Nb$_4$Te$_5$S (#8)
functional: MACE-MPA-0 (machine-learned potential)
shear modulus (Hill average): 25.52 GPa
Young's modulus (Hill average): 64.08 GPa
highest zone-centre vibration of the computed cell: 315.5 cm⁻¹
Poisson's ratio (Hill average): 0.256
longitudinal speed of sound in a polycrystal: 3.368 km/s
transverse speed of sound in a polycrystal: 1.930 km/s

CaY$_2$Cu$_6$ (#191)
functional: AM05
density of states within about 0.2 eV of the Fermi level: 0.540 states/eV per atom

(11$\bar{2}$0)-oriented Hg$_2$Zn$_2$S$_3$Te surface (#156), film thickness 10.1 Å
functional: HSE06 hybrid DFT
remark: doubtful: it includes the strain energy of another functional's geometry
surface energy: 0.05 J/m²

(001)-oriented CsKO surface (#12), film thickness 13.5 Å
functional: DFT (PBEsol)
surface energy: 0.16 J/m²

(100)-oriented TiWCu surface (#129), film thickness 6.3 Å
functional: DFT (PBEsol)
work function: 4.05 eV

KSrNb$_2$O$_6$ (#65), B-for-O substitution (site 2 of 2), substituted fraction x = 1/18
functional: r2SCAN meta-GGA
substitution energy: 8.77 eV

(11$\bar{2}$0)-oriented MgCuAs surface (#156), film thickness 6.2 Å
functional: r2SCAN meta-GGA
computed band gap: 0.39 eV

Ca$_5$MnP$_4$ (#8)
functional: MACE-MPA-0 (machine-learned potential)
remark: not the ground state
volume: 24.3 Å³ per atom

Hf$_3$Zr$_2$C$_2$N$_3$ (#8), Cl-for-C substitution (next to 3 Hf and 3 Zr), substituted fraction x = 1/6
functional: HSE06 hybrid DFT
density of states within about 0.4 eV of the Fermi level: 0.226 states/eV per atom

YAu2Ga2 (I4/mmm), (100) surface, 7.9 Å film
functional: r2SCAN meta-GGA
computed band gap: 0.00 eV

(100)-oriented Cs$_3$AuGe$_4$ surface (#59), film thickness 10.7 Å
functional: HSE06 hybrid DFT
ionization potential: 2.66 eV

(100)-oriented SrAuP surface (#109), film thickness 4.3 Å
functional: r2SCAN meta-GGA
mean distance to the nearest neighbour: 2.591 Å
distance between the film's outermost nuclei: 3.608 Å
shortest distance between two atoms: 2.387 Å

Sc₂FeZnB (C2/m)
functional: GAM
density of states within about 0.4 eV of the Fermi level: 0.863 states/eV per atom
spin polarisation near the Fermi level: -34.92 %
largest spin moment on one atom: 1.769 μB

BiSb$_2$Te$_3$ (#164), P-for-Te substitution (next to 3 Sb), substituted fraction x = 1/18
functional: r2SCAN+rVV10
remark: doubtful
substitution energy: 0.94 eV

(001)-oriented GdLuO$_3$ surface (#62), film thickness 8.4 Å
functional: DFT (PBEsol)
mean distance to the nearest neighbour: 2.178 Å
distance between the film's outermost nuclei: 7.121 Å
shortest distance between two atoms: 2.116 Å

In7RuSb8 (Fmm2), close pair
functional: DFT (PBEsol)
computed gap between filled and empty levels: 0.000 eV